B2GP-PLYP-D3(BJ)//ωB97X-D3(BJ) predicts that the gas-phase dissociative electron attachment e⁻ + ZrPhCl3 → ZrPhCl2⁻ + Cl (remark: not checked against measurements; a ground state's spin is unsure) has a thermochemical threshold energy at 0 K of 3.97 eV. PBE0-D3(BJ)//ωB97X-D3(BJ) gives OH⁻ formation via the gas-phase ion-pair process C(OH) + e → OH⁻ + C⁺ + e (remark: not checked against measurements) a thermochemical threshold energy at 0 K of 15.57 eV. ωB97M-V//ωB97X-D3(BJ) predicts that the gas-phase dissociative ionization e⁻ + ZrCl(NMe2) → ZrCl + NMe2⁺ + 2 e⁻ (remark: not checked against measurements; unsure, as CCSD(T) disagrees; a ground state's spin is unsure; the ion is taken intact, though it has a lower isomer) has a thermochemical threshold energy at 0 K of 12.78 eV. PBE0-D3(BJ)//ωB97X-D3(BJ) gives the gas-phase dissociative electron attachment e⁻ + B(OEt) → B + OEt⁻ (remark: not checked against measurements) a thermochemical threshold energy at 0 K of 4.63 eV. PBE0-D3(BJ)//ωB97X-D3(BJ) predicts that the gas-phase ion-pair formation e⁻ + MeCH=NH → CH3CHN⁺ (rearranged) + H⁻ + e⁻ (parent molecule: ethanimine) (remark: not checked against measurements) has a thermochemical threshold energy at 0 K of 9.63 eV. B2GP-PLYP-D3(BJ)//ωB97X-D3(BJ) gives the gas-phase dissociative electron attachment e⁻ + SnCp2 → SnCp + Cp⁻ (remark: not checked against measurements) a thermochemical threshold energy at 0 K of 1.05 eV. B2GP-PLYP-D3(BJ)//ωB97X-D3(BJ) predicts that Cl-atom loss on electron ionization of gaseous CuHCl (products: CuH⁺ + Cl + 2 e⁻) (remark: not checked against measurements) has a thermochemical threshold energy at 0 K of 11.88 eV. ωB97M-V//ωB97X-D3(BJ) gives Br-atom loss on electron ionization of gaseous B$_{2}$Br$_{4}$ (products: BBr$_{2}$BBr⁺ + Br + 2 e⁻) (parent molecule: diboron tetrabromide) (remark: not checked against measurements) a thermochemical threshold energy at 0 K of 11.27 eV. ωB97M-V//ωB97X-D3(BJ) predicts that the gas-phase dissociative ionization e⁻ + Hf(vinyl)(OMe)3 → Hf(vinyl)(OMe)2 + OCH3⁺ (rearranged) + 2 e⁻ (remark: not checked against measurements) has a thermochemical threshold energy at 0 K of 12.44 eV. PBE0-D3(BJ)//ωB97X-D3(BJ) predicts that dissociative electron attachment to gas-phase GaCl$_{2}$Br yielding Cl⁻ and GaClBr (remark: not checked against measurements) has a thermochemical threshold energy at 0 K of 0.49 eV. B2GP-PLYP-D3(BJ)//ωB97X-D3(BJ) gives H-atom loss on electron ionization of gaseous RuH$_{2}$F$_{2}$ (products: RuHF$_{2}$⁺ + H + 2 e⁻) (remark: not checked against measurements) a thermochemical threshold energy at 0 K of 12.92 eV. CCSD(T)//ωB97X-D3(BJ) predicts that the gas-phase dissociative electron attachment e⁻ + SiH3(nPr) → SiH3⁻ + nPr (remark: not checked against measurements) has a thermochemical threshold energy at 0 K of 2.22 eV.